We ran DFT-PBEsol on the (100) surface plane of Ca2CuO2Cl2 (I4/mmm, #139) (9.6 Å film) and found that its ⟨d_NN⟩ is 2.273 Å, its film thickness measured between the outermost atomic centers is 7.810 Å and its closest atom–atom distance is 1.905 Å.
When the (110) surface plane of HfTiO4 (Pmc21, #26) (3.6 Å film) is calculated with DFT-PBEsol, the ⟨d_NN⟩ is 1.868 Å, the film thickness measured between the outermost atomic centers is 2.509 Å and the closest atom–atom distance is 1.831 Å.
We ran DFT-PBEsol on the (100) surface plane of CuZnAl4 (I422, #97) (9.1 Å film) and found that its ⟨d_NN⟩ is 2.494 Å, its film thickness measured between the outermost atomic centers is 7.465 Å and its closest atom–atom distance is 2.432 Å.
When the (10-10) surface of HfWN2 (P-3m1) (10.1 Å film) is calculated with DFT-PBEsol, the ⟨d_NN⟩ is 2.102 Å, the film thickness measured between the outermost atomic centers is 8.427 Å and the closest atom–atom distance is 2.051 Å.
We ran DFT-PBEsol on the (010) surface plane of LaTaO4 (C2/c, #15) (11.4 Å film) and found that its ⟨d_NN⟩ is 1.954 Å, its film thickness measured between the outermost atomic centers is 10.48 Å and its closest atom–atom distance is 1.834 Å.
When the (100) surface plane of anti-Ruddlesden–Popper Ca4Bi2O (9.4 Å film) is calculated with DFT-PBEsol, the ⟨d_NN⟩ is 2.669 Å, the film thickness measured between the outermost atomic centers is 7.707 Å and the closest atom–atom distance is 2.316 Å.
When the (001) surface of ReSTe (F-43m) (15.3 Å film) is calculated with DFT-PBE, the ⟨d_NN⟩ is 2.485 Å, the film thickness measured between the outermost atomic centers is 13.42 Å and the closest atom–atom distance is 2.282 Å.
We ran DFT-r2SCAN on the (010) surface plane of In2GaAlSb4 (Cm, #8) (6.8 Å film) and found that its ⟨d_NN⟩ is 2.707 Å, its film thickness measured between the outermost atomic centers is 5.122 Å and its closest atom–atom distance is 2.634 Å.
We ran DFT-r2SCAN on the (11-20) surface plane of Ga2S3 (R-3, #148) (12.4 Å film) (remark: doubtful: the cells may differ in a second way, such as a distortion that only some of them made, so their differences needn't come from the stated change) and found that its ⟨d_NN⟩ is 2.247 Å, its film thickness measured between the outermost atomic centers is 12.81 Å and its closest atom–atom distance is 2.154 Å.
When the (10-10) surface plane of K2PtF6 (P-3m1, #164) (5.1 Å film) is calculated with DFT-PBE, the ⟨d_NN⟩ is 2.146 Å, the film thickness measured between the outermost atomic centers is 3.247 Å and the closest atom–atom distance is 1.964 Å.
When the (11-20) surface of Al4PAs2Sb (P3m1) (4.1 Å film) is calculated with DFT-r2SCAN, the ⟨d_NN⟩ is 2.384 Å, the film thickness measured between the outermost atomic centers is 3.005 Å and the closest atom–atom distance is 2.288 Å.
When the (001) surface of rock-salt HfC (Fm-3m) (9.3 Å film) is calculated with DFT-PBE, the ⟨d_NN⟩ is 2.276 Å, the film thickness measured between the outermost atomic centers is 6.988 Å and the closest atom–atom distance is 2.233 Å.
When a slab cut parallel to the (100) plane of Nb2Mo3 (about 13 Å thick ({211} on the underlying cubic axes), with W for the outermost Mo) is calculated with DFT-PBE, the ⟨d_NN⟩ is 2.656 Å, the separation of the outermost nuclei along the surface normal is 11.41 Å and the first-neighbor distance from a substitutional site to the film's host atoms is 2.542 Å.
We ran DFT-r2SCAN on the (10-10) surface plane of AuZnGa (P-62m, #189) (18.8 Å film) and found that its ⟨d_NN⟩ is 2.637 Å, its film thickness measured between the outermost atomic centers is 17.07 Å and its closest atom–atom distance is 2.571 Å.
When the (11-20) surface plane of AuGaSeTe (R3m, #160) (8.6 Å film) is calculated with DFT-PBEsol, the ⟨d_NN⟩ is 2.485 Å, the film thickness measured between the outermost atomic centers is 7.583 Å and the closest atom–atom distance is 2.381 Å.
When a slab cut parallel to the (11-20) plane of Ta2AsP (about 10 Å thick, with Sb for the outermost As) is calculated with DFT-PBEsol, the ⟨d_NN⟩ is 2.521 Å, the separation of the outermost nuclei along the surface normal is 9.660 Å and the first-neighbor distance from a substitutional site to the film's host atoms is 2.828 Å.
When the (10-10) surface plane of PdAuSn2 (P-3m1, #164) (3.7 Å film) is calculated with DFT-PBE, the ⟨d_NN⟩ is 2.710 Å, the film thickness measured between the outermost atomic centers is 1.948 Å and the closest atom–atom distance is 2.689 Å.
We ran DFT-PBEsol on the (11-20) surface plane of Ag3Al4 (R3m, #160) (4.4 Å film) and found that its ⟨d_NN⟩ is 2.594 Å, its film thickness measured between the outermost atomic centers is 2.947 Å and its closest atom–atom distance is 2.563 Å.
We ran DFT-PBEsol on the (001) surface plane of TaW2Mo (C2/c, #15) (6.8 Å film) and found that its ⟨d_NN⟩ is 2.686 Å, its film thickness measured between the outermost atomic centers is 4.585 Å and its closest atom–atom distance is 2.661 Å.
We ran DFT-PBEsol on the (010) surface plane of TiNbSi4 (Amm2, #38) (7.0 Å film) and found that its ⟨d_NN⟩ is 2.465 Å, its film thickness measured between the outermost atomic centers is 5.745 Å and its closest atom–atom distance is 2.369 Å.
When a (100) film of ScIn3Te4 (about 8 Å thick, with S for the outermost Te) is calculated with DFT (LDA), the ⟨d_NN⟩ is 2.741 Å, the separation of the outermost nuclei along the surface normal is 6.521 Å and the first-neighbor distance from a substitutional site to the film's host atoms is 2.409 Å.
When the (11-20) surface of RuCoCu2 (P3m1) (5.1 Å film) is calculated with DFT-PBEsol, the ⟨d_NN⟩ is 2.402 Å, the film thickness measured between the outermost atomic centers is 3.686 Å and the closest atom–atom distance is 2.340 Å.
When the (110) surface plane of In2PAs (I-42d, #122) (4.3 Å film) is calculated with DFT-PBE, the ⟨d_NN⟩ is 2.549 Å, the film thickness measured between the outermost atomic centers is 2.834 Å and the closest atom–atom distance is 2.514 Å.
When the (010) surface plane of InGa2AlP4 (Cm, #8) (4.0 Å film) is calculated with DFT-PBE, the ⟨d_NN⟩ is 2.336 Å, the film thickness measured between the outermost atomic centers is 2.522 Å and the closest atom–atom distance is 2.307 Å.